First-principles data

When an O atom (bonded to 1 In, 1 Ga and 1 Zn; 3.29 Å from the defect) at an O vacancy holding one H (charge -1; as H on metal; the missing O was bonded to 2 In and 2 Zn; nearest metals Zn at 1.9 Å, In at 2.0 Å, In at 2.5 Å, Zn at 2.8 Å and In at 3.5 Å) in InGaZnO₄ (amorphous, quench rate = 270 K/ps) is calculated with HSE06 on r2SCAN geometries (remark: such values missed their lab check; a learned potential made the glass; metals trap two of the electrons, and in HSE06 such forms are almost never as stable as charge +1; includes a lasting rearrangement of the glass), the quadrupole coupling C_Q of ¹⁷O is 5.40 MHz. When the reaction O-H* + Ru(C6H6)(chd) → O-Ru(C6H6)(chd·H)* (Ru(C6H6)(chd) = (benzene)(1,3-cyclohexadiene)ruthenium) at a full inhibitor layer of (dimethylamino)trimethylsilane (bound by SiMe3(NMe2) + H* → SiC3H9* + C2H7N; 2.8 per nm²), less one molecule per cell, on a-SiO₂ slab with 4.1 surface OH per nm² (1.45 nm² cell) is calculated with optB88-vdW//r2SCAN+rVV10 (remark: not checked against measurements; one patch of a glass that a learned potential made; the slab has a lower form), the reaction energy (from the separated reactants to the adsorbed products) is -0.28 eV.